First-principles data

| Formula | Symmetry | Theory | Remark | Excess enthalpy over a mechanical mixture of R3m HgZn4Se3Te2 and R3m HgZn4S3Te2 [meV/atom] |
|---|---|---|---|---|
| ordered Hg0.2Zn0.8Se0.2S0.4Te0.4 | R3m | PET-OMAD-S (machine-learned potential) | doubtful: the cell and its end members may not have kept one structure | 4.649 |
| HgZn4Se2STe2 | R3m | PBE+D3 | doubtful: it includes the strain energy of another functional's geometry | 4.556 |
| Hg2Zn8SeS5Te4 | R3m | PET-OMAD-S (machine-learned potential) | doubtful: the cell and its end members may not have kept one structure | 2.820 |